At the PBEsol on HSE06 geometries level, interstitial H (charge +1; 1.5 Å into the amorphous Si3N4 from the interface; nearest its centre are H at 0.0 Å, N at 1.0 Å and Si at 2.3 Å) in a stack of Si3N4 on (001)-oriented Si (remark: atoms' shifts narrowly missed their lab check; one small model of the interface) shows a defect-induced ΔE_B(N 1s) (initial state, one atom 2.8 Å from the defect center, higher of 2 distinct values there) of 0.51 eV, a defect-induced N 1s XPS binding energy shift in the initial-state approximation for the one atom of the lower-valued of 2 types located 2.9 Å from the center of the defect of 0.50 eV, a defect-induced ΔE_B(N 1s) (initial state, one atom 2.9 Å from the defect center, higher of 2 distinct values there) of 0.77 eV, a defect-induced initial-state N 1s core-level shift for one atom 3.1 Å from the defect center of 0.36 eV, a defect-induced initial-state Si 2p core-level shift for one atom 3.1 Å from the defect center of 0.35 eV and a defect-induced Si 2p core-level binding energy shift (initial-state approximation, mean of 2 atoms at 3.3 Å from the defect centre) of 0.41 eV. At the PBEsol on HSE06 geometries level, an N dangling bond (backed by two Si) (charge -1; 1.3 Å into the amorphous Si3N4 from the interface; nearest its centre are N at 0.0 Å, Si at 1.7 Å and Si at 1.7 Å) in a stack of SiO2 on Si3N4 (model 2) (remark: atoms' shifts narrowly missed their lab check; one small model of the interface) shows a defect-induced ΔE_B(N 1s) (initial state, one atom 3.1 Å from the defect center, higher of 2 distinct values there) of -0.29 eV, a defect-induced initial-state O 1s core-level shift for one atom 3.4 Å from the defect center of -0.40 eV, a defect-induced initial-state N 1s core-level shift for one atom 3.7 Å from the defect center of -0.49 eV, a defect-induced initial-state Si 2p core-level shift for one atom 3.8 Å from the defect center of -0.35 eV, a defect-induced initial-state O 1s core-level shift for one atom 3.9 Å from the defect center of -0.38 eV and a defect-induced initial-state Si 2p core-level shift for one atom 3.9 Å from the defect center of -0.28 eV. According to PBEsol on HSE06 geometries, an O vacancy (charge 0; 0.8 Å into the amorphous Al2O3 from the interface at the Ga face (0001) of Al0.25Ga0.75N; nearest its centre are Al at 1.5 Å, Ga at 1.5 Å and Al at 2.1 Å) in a stack of (0001) Al0.25Ga0.75N capped with Al2O3 (remark: atoms' shifts narrowly missed their lab check; one small model of the interface; the glass has partly ordered) has a defect-induced ΔE_B(N 1s) (initial state, one atom 3.1 Å from the defect center, higher of 2 distinct values there) of -0.13 eV, a defect-induced initial-state O 1s core-level shift for one atom 3.2 Å from the defect center of 0.08 eV, a defect-induced initial-state Al 2p core-level shift for one atom 3.2 Å from the defect center of 0.17 eV, a defect-induced initial-state Al 2p core-level shift for one atom 3.3 Å from the defect center of -0.01 eV and a defect-induced initial-state Ga 2p core-level shift for one atom 3.3 Å from the defect center of -0.06 eV. According to PBEsol on HSE06 geometries, an N vacancy (charge -1; 2.3 Å into the amorphous Si3N4 from the interface at the N face (000-1) of Al0.25Ga0.75N; nearest its centre are H at 1.2 Å, N at 1.8 Å and Si at 2.0 Å) in a stack of Al0.25Ga0.75N with Si3N4 films on its polar faces (remark: atoms' shifts narrowly missed their lab check; one small model of the interface; includes a wider rearrangement of the stack; a bond of the stack has broken) has a defect-induced initial-state N 1s core-level shift for one atom 1.8 Å from the defect center of -1.25 eV, a defect-induced initial-state Si 2p core-level shift for one atom 2.0 Å from the defect center of -1.74 eV, a defect-induced initial-state Si 2p core-level shift for one atom 2.1 Å from the defect center of -0.76 eV, a defect-induced initial-state Si 2p core-level shift for one atom 2.2 Å from the defect center of -0.08 eV, a defect-induced initial-state Si 2p core-level shift for one atom 2.4 Å from the defect center of -1.17 eV and a defect-induced N 1s XPS binding energy shift in the initial-state approximation for the one atom of the lower-valued of 2 types located 2.6 Å from the center of the defect of -0.29 eV. At the PBEsol on HSE06 geometries level, a Ga dangling bond (backed by three N) with added H (charge +2; 1.1 Å into the amorphous SiO2 from the interface at the Ga face (0001) of GaN; nearest its centre are O at 1.9 Å, Ga at 2.3 Å and H at 2.3 Å) in a stack of SiO2 on the polar faces of GaN (remark: atoms' shifts narrowly missed their lab check; one small model of the interface; the passivant doesn't stay bonded at the defect; a bond of the stack has broken; the defect has rebonded away from its first site) shows a defect-induced initial-state N 1s core-level shift for one atom 3.0 Å from the defect center of 1.22 eV, a defect-induced initial-state N 1s core-level shift for one atom 3.2 Å from the defect center of 1.28 eV, a defect-induced initial-state N 1s core-level shift for one atom 3.3 Å from the defect center of 1.31 eV, a defect-induced initial-state Ga 2p core-level shift for one atom 3.5 Å from the defect center of 1.08 eV, a defect-induced initial-state Ga 2p core-level shift for one atom 3.7 Å from the defect center of 0.85 eV and a defect-induced initial-state O 1s core-level shift for one atom 3.7 Å from the defect center of 1.45 eV. According to PBEsol on r²SCAN geometries, interstitial N (1.2 Å outside the electrode's outer plane; nearest its centre are N at 0.0 Å, N at 1.4 Å and Ti at 2.0 Å) in a stack of amorphous HfO2 capacitor with TiN(001) electrodes and 5.2 excess O atoms per nm² (remark: atoms' shifts narrowly missed their lab check; one small model of the interface; the stack has a lower, rebuilt form; includes a wider rearrangement of the stack) has a defect-induced initial-state N 1s core-level shift for one atom 1.4 Å from the defect center of 1.16 eV, a defect-induced Ti 2p XPS binding energy shift in the initial-state approximation for the one atom of the lower-valued of 2 types located 2.0 Å from the center of the defect of -0.36 eV, a defect-induced ΔE_B(Ti 2p) (initial state, one atom 2.0 Å from the defect center, higher of 2 distinct values there) of 0.21 eV, a defect-induced initial-state Hf 4f core-level shift for one atom 2.3 Å from the defect center of -0.04 eV, a defect-induced initial-state O 1s core-level shift for one atom 2.6 Å from the defect center of -0.53 eV and a defect-induced ΔE_B(O 1s) (initial state, averaged over 2 atoms 2.7 Å from the defect center, lower of 2 distinct values there) of 0.04 eV.